Crystal & Symmetry & Method & Remark & Enthalpy of mixing ΔH_mix from the I4/mmm end members RbCl2 and RbI2 [meV per atom] \\
\hline
Rb4ICl7 & Amm2 & PBEsol & doubtful: the cell and its end members may not have kept one structure & 38.42 \\